Simulation summary

1. gaseous NiCl2(SMe2)⁺, doublet, cation of: dichloro(dimethyl sulfide)nickel: ωB97M-V//ωB97X-D3(BJ) (remark: a ground state's spin is unsure; spin-contaminated) ΔE<sub>el</sub>(doublet → quartet) 0.13 eV
2. isolated neutral C–Fe diatomic system, lowest electronic state found, the interaction energy over the bare nuclei's repulsion: scalar-relativistic r2SCAN (remark: not checked against measurements) Coulomb screening function at an internuclear distance of 1.4 Å -0.00234
3. amorphous InGaZnO<sub>4</sub> with a low mass density of 5.53 g cm⁻³, O atom (bonded to 1 In and 2 Ga at 1.88 to 2.04 Å), defect-free, quenched sample 6: r2SCAN (remark: such values missed their lab check; a learned potential made the glass) oxygen-17 quadrupolar coupling C_Q 6.25 MHz, asymmetry parameter η of the electric field gradient tensor 0.23
4. amorphous In-Ga-Zn oxide (In:Ga:Zn = 1:2:1), Ga atom (neighbours O at 1.82, 1.85, 1.86 and 1.86 Å; nearest metal Zn at 2.81 Å; 2.31 Å from the defect) at interstitial H (charge 0; as H on metal; nearest metals Zn at 1.7 Å, Ga at 2.3 Å, Ga at 2.6 Å, Ga at 2.9 Å and Ga at 3.0 Å): LAK on r2SCAN geometries (remark: a learned potential made the glass; this form is never the stable one in HSE06) s-like net spin within the atom's PAW radius -0.004 electrons, atomic p spin population (PAW sphere) -0.006 electrons, d contribution to the atomic spin moment inside the PAW sphere 0.001 electrons
5. bare Si(100), with buckled dimers (p(2×2)) versus amorphous Si2N2O with 1.7 NH2, 3.4 OH and 3.4 NH per nm², initial uptake of SiHCl3 with no inhibitor, precursor at 10 Pa: transition-state theory on optB88-vdW//r2SCAN+rVV10 (no better than guessing on published processes) (remark: r2SCAN+rVV10 missed its lab check on sticking probabilities; first steps on ideal surfaces, not a film's selectivity; one patch of a glass that a learned potential made; the slab has a lower form; this approach missed its lab check on selectivity) log10[r<sub>uptake</sub>(bare Si)/r<sub>uptake</sub>(Si<sub>2</sub>N<sub>2</sub>O)] at 400 °C 1.1, log10[r<sub>uptake</sub>(bare Si)/r<sub>uptake</sub>(Si<sub>2</sub>N<sub>2</sub>O)] at 500 °C 1.2, log10[r<sub>uptake</sub>(bare Si)/r<sub>uptake</sub>(Si<sub>2</sub>N<sub>2</sub>O)] at 600 °C 0.9
6. clean RuAl(110), F atom (bonded to Si, and to Ru of the surface) of intact adsorbed SiF4, coverage 1.00 per nm²: RPBE ΔSCF on r2SCAN+rVV10 geometries (remark: not checked against measurements; partly dissociated, with a bond stretched by over 18%; at best metastable, as a reacted form is lower) chemical shift of the fluorine 1s binding energy relative to fluorine bonded to silicon in SiF<sub>4</sub> vapour, corrected by adding the work function of the adsorbate-free surface -4.51 eV
7. polar orthorhombic (Pca21) HfO2 with Ti on 18.8% of the cation sites, stress-free, one quasi-random Hf26Ti6O64 cell, single domain, axis 1 the long one and 3 along the polarization as counted from fluorite: HSE06 (remark: not checked against measurements; uncertain, as one strain is very soft; functionals disagree widely) piezoelectric tensor component d<sub>33</sub> -16.3 pm/V
8. OH-terminated amorphous SiO<sub>2</sub> (4.1 OH nm⁻²), pinacolborane adsorbed, 1.45 nm² cell: transition-state theory on optB88-vdW//r2SCAN+rVV10 (remark: not checked against measurements; one patch of a glass that a learned potential made; the slab has a lower form) molecular desorption activation energy from the local Arrhenius slope at 250 °C 1.11 eV, decadic logarithm of the molecular desorption rate constant in s⁻¹ at 150 °C 4.1, decadic logarithm of the molecular desorption rate constant in s⁻¹ at 250 °C 6.7, decadic logarithm of the molecular desorption rate constant in s⁻¹ at 350 °C 8.3, decadic logarithm of the molecular desorption rate constant in s⁻¹ at 450 °C 9.6
9. orthorhombic Zn<sub>5</sub>Rh<sub>8</sub>B<sub>4</sub> [Cmmm], r2SCAN structure, axes c < a < b: r2SCAN+SOC G/A (ballistic) across (111) 0.508 ×10¹⁵ S/m²
10. Hf adatom on free-standing 1H-MoS<sub>2</sub> monolayer with a θ = 21.8° 5-7 tilt GB featuring S-S bonds: HSE06+rVV10 on r2SCAN+rVV10 geometries (remark: the same calculation in r2SCAN+rVV10 missed its lab check) binding energy at the most stable site, relative to the free atom (positive = bound) 9.00 eV, energy relative to an adatom on the pristine sheet at its deepest site -6.37 eV
11. Rh(111) surface carrying 1.3 adsorbed hydrogen atoms per nm², with no termination before adsorption, 0.75 nm² cell: r2SCAN+rVV10 (remark: its electronic state is in doubt; r2SCAN+rVV10's magnetism here may be an artefact) broken back-bond count per simulation cell 0.0
12. amorphous 4:1:1 indium-gallium-zinc oxide, In atom (bonded to 5 O and 1 H; to 6 O without the defect; 2.13 Å from the defect) at an O vacancy holding two H (charge 0; as two H on metals; the missing O was bonded to 2 In, 1 Ga and 1 Zn; nearest metals Ga at 2.0 Å, In at 2.4 Å, Zn at 2.4 Å, In at 2.5 Å and In at 3.2 Å): r2SCAN (remark: such values missed their lab check, which had only other elements; a learned potential made the glass) C_Q (e²qQ/h) of ¹¹⁵In 238 MHz, asymmetry parameter η of the electric field gradient tensor 0.63
13. gaseous MgH(OEt), name: ethoxohydridomagnesium: ωB97X-D3(BJ) centre-to-ligand Mg–H distance 1.689 Å, Mg–O distance 1.768 Å, angle between the Mg–H and Mg–O bonds 179 degrees
14. normal O site near the interface of an amorphous Al<sub>2</sub>O<sub>3</sub> film on amorphous InGaZn<sub>4</sub>O<sub>7</sub>, 1.0 Å into the amorphous InGaZn4O7 from interface 1, total charge +1, reaction: among the atoms of O-H, a step that breaks Zn-O and O-H and forms In-O and O-H: HISS + transition-state theory with a kT/h prefactor (remark: one path at one site in one model; a more direct path may be much lower; not checked against measurements) log₁₀ of the forward reaction rate (s⁻¹) including zero-point energy at 125 °C 3.9, log₁₀ of the forward reaction rate (s⁻¹) including zero-point energy at 400 °C 7.8
15. Gd-doped polar orthorhombic Hf<sub>0.5</sub>Zr<sub>0.5</sub>O<sub>2</sub> (Pca2₁) with Gd on 6.25% of cation sites and charge-compensating vacancies on 1.56% of O sites, (111) film at -1% biaxial strain, one quasi-random Hf15Zr15Gd2O63 cell, uniform polarization reversal through the tetragonal structure: r2SCAN (remark: not checked against measurements; the tetragonal structure is distorted) ΔE<sub>sw</sub> (switching barrier) 50.8 meV per formula unit, reaction energy of polarization switching, E<sub>final</sub> − E<sub>initial</sub>, without dopant rearrangement 24.6 meV per formula unit, half the switched polarization along c 48.8 μC cm⁻²
16. intralayer Ti interstitial in free-standing monolayer 1T-PtSe<sub>2</sub>: r2SCAN+rVV10 ground-state charge for electron chemical potential at midgap 0.00 e
17. initially bare rutile SnO2(110), after replacing 2.3 O per nm² by 2 Cl each, 1.29 nm² cell: HSE06//r2SCAN+rVV10 (remark: sensitive to the slab's thickness) highest occupied energy level in the top half of the slab with respect to vacuum -8.79 eV, CBM of the slab's upper half vs. vacuum -5.79 eV
18. ZB InAs, Ga substitutional on In, neutral, 1e20 defects/cm³: PBEsol (partly with r2SCAN force constants) + T-matrix and Boltzmann transport (remark: the same calculation in r2SCAN missed its lab check; the host's gap nearly or wholly closes in this functional) lattice thermal conductivity at 300 K with defect scattering from the mass difference only 18.9 W/(m·K), κ<sub>L</sub> (300 K, defect IFC perturbation only) 18.7 W/(m·K)
19. monolayer GeS (SnS type), at +4% strain along the armchair axis with the other axis held, in a form with no polar shift, on the polar form's lattice: HSE06 on r2SCAN+rVV10 geometries (remark: not checked against measurements) energy referenced to the polar state 1060.03 meV per 4-atom cell
20. OH-terminated amorphous HfO<sub>2</sub> (6.7 OH nm⁻²), reaction O-H* + Hf(NMe2)4 → O-Hf(NMe2)3* + HNMe2 (Hf(NMe2)4 = tetrakis(dimethylamido)hafnium) at a full inhibitor layer of ethanethiol (bound by EtSH + OH* → C2H5S* + H2O; 3.3 per nm²), 1.19 nm² cell, gas at 10 Pa: transition-state theory on ωB97M-V//r2SCAN+rVV10 (remark: not checked against measurements; from a constrained structure, not a true saddle; one patch of a glass that a learned potential made; with estimated vibrations) Arrhenius activation energy for reaction from the adsorbed state (250 °C) 1.03 eV, log10 of the first-order rate constant for reaction of the adsorbed species, in s⁻¹, at 250 °C 5.6, base-10 logarithm of the reverse rate coefficient in s⁻¹ at 250 °C 4.5, log10 of the reaction probability at 250 °C -11.5
21. the reaction cyclo[C(CH(CH2)(CH3))CHCHC(CH3)CHCH]* → cyclo[C(C(CH2)(CH3))CHCHC(CH3)CHCH]* + H* on Ru(10-15): RPBE//rev-vdW-DF2 (remark: not checked against measurements) reaction energy for separately adsorbed reactants and products -0.44 eV
22. wurtzite-structure AlN containing 16.7 at.% calcium and 16.7 at.% titanium relative to total cations, (0001) film at +3% biaxial strain, one quasi-random Al32Ca8Ti8N48 cell: r2SCAN+rVV10 average Born effective charge of Al perpendicular to the c axis 2.68 e, mean Z*<sub>33</sub> of Al (3 ∥ c) 2.83 e, average Born effective charge of Ca perpendicular to the c axis 2.16 e, mean Z*<sub>33</sub> of Ca (3 ∥ c) 2.30 e, average Born effective charge of Ti perpendicular to the c axis 3.39 e, mean Z*<sub>33</sub> of Ti (3 ∥ c) 3.71 e
23. GaN:Be (P6₃mc) with [Be] = 6.1×10²⁰ cm⁻³ (1.39% of Ga sites), periodic array of neutral dopants, at the undoped r2SCAN lattice: r2SCAN (remark: not checked against measurements) mean Δa/a<sub>0</sub> (free cell) -0.145 %, Δc/c upon cell relaxation -0.106 %, strain normal to the c axis if the cell were allowed to relax -0.165 %, linear lattice dilation per unit dopant density -2.38 Å3, calculated ΔE<sub>g</sub> from dopant-induced strain only 0.027 eV
24. c-Si, B-Ga pair (B<sub>Si</sub>–Ga<sub>Si</sub>), charge -1, spin 1/2, about C3v symmetry, nucleus: Ga with 1 B at 2.32 Å and 3 Si at 2.42 to 2.43 Å, part of the defect, 2.32 Å from the atom with the most spin: r2SCAN on HSE06 geometries (remark: probably depends on the cell's size; the isotropic part lacks core polarization; in a test radical the isotropic part was over 25% off the all-electron value) ⁶⁹Ga isotropic hyperfine coupling -19.2 MHz, anisotropic part (A∥ − a<sub>iso</sub>)/2 of the ⁶⁹Ga hyperfine interaction 36.8 MHz
25. Hf(N(CH3)2)Cp adsorbed on Hf/N-terminated HfN(100): rev-vdW-DF2 (remark: the program warned about an electronic state) minimum bond length from adsorbed-species hafnium to surface nitrogen 2.12 Å, minimum Hf-Hf bond length between adsorbate and surface 3.10 Å, minimum bond length from adsorbed-species nitrogen to surface hafnium 2.33 Å, minimum bond length from adsorbed-species carbon to surface hafnium 2.82 Å, r(Hf–N) within the adsorbate 2.22 Å, r(C–N) within the adsorbate 1.47 Å
26. the gas-phase reaction TiCl3(NHiPr) → TiHCl3 + HN=CMe2: PBE0-D3(BJ) (remark: not checked against measurements; the saddle lies below the separated products) ΔH‡_298K for a single step 173.1 kJ mol⁻¹, entropy change from reactants to transition state at 298 K and 1 bar, one step -6 J/(mol K)
27. amorphous In-Ga mixed oxide with a molar In-to-Ga ratio of 1:5, Ga atom (neighbours O at 1.80, 1.83, 1.85 and 1.86 Å; nearest metal Ga at 2.80 Å; 2.16 Å from the defect) at an O vacancy (charge +2; the missing O was bonded to 4 Ga; nearest metals Ga at 2.2 Å, Ga at 2.2 Å, Ga at 2.5 Å, Ga at 2.7 Å and Ga at 3.5 Å): r2SCAN ΔSCF (remark: not checked against measurements; a learned potential made the glass; without the cell's charged background, about 0.2 eV higher per unit of positive charge) Ga 2p core-level binding energy shift relative to the Ga average in the defect-free film 0.07 eV
28. Al2O3 on In0.5Ga0.5As(110), O atom (bonded to 3 Al at 1.75 to 1.84 Å; 4.0 Å into the amorphous Al2O3 from the interface) in a stack: HSE06 ΔSCF (remark: atoms' shifts narrowly missed their lab check; one small model of the interface; the alloy is an ordered stand-in) O 1s binding energy shift relative to the average inside the amorphous Al<sub>2</sub>O<sub>3</sub> 0.41 eV
29. As occupying Si sites at the (211) twin boundary of C11b WSi<sub>2</sub>, one solute atom per 0.85 nm²: r2SCAN (remark: not checked against measurements) effect of solute on work of separation, per solute atom, Rice-Wang (positive = cohesion-enhancing, negative = embrittling), without solute rearrangement to other surface sites -0.40 eV, ΔW<sub>sep</sub> (solute at its as-cleaved surface site) -0.07 J m-2, E<sub>seg</sub>^FS (substitutional in bulk WSi<sub>2</sub> → as-cleaved surface site, negative = bound) -1.05 eV
30. product complex of the gas-phase protolysis CoCp2 + HCOOH → Co(HCOO)Cp + CpH, doublet: PBE0-D3(BJ)//ωB97X-D3(BJ) (remark: not checked against measurements) enthalpy minus the summed enthalpies of the isolated reactants, all at 298 K 12.0 kJ mol⁻¹
31. amorphous In-Ga-Zn oxide (In:Ga:Zn = 1:4:1), O atom (bonded to 2 In and 1 Ga at 1.85 to 2.14 Å), defect-free, quenched sample 2: r2SCAN (remark: such values missed their lab check; a learned potential made the glass) oxygen-17 quadrupolar coupling C_Q 5.24 MHz, asymmetry parameter η of the electric field gradient tensor 0.41
32. regular C-C bond near the SiO<sub>2</sub>/4H-SiC interface (polar faces, model 4), 1.1 Å into the 4H-SiC from interface 1, the Si face, (0001), of 4H-SiC against SiO2: HISS (remark: one site in one model; the defect moves or rebonds away from this site; the same calculation in HSE06 missed its lab check) ε(+2/0) − E<sub>VBM</sub>, 4H-SiC 0.29 eV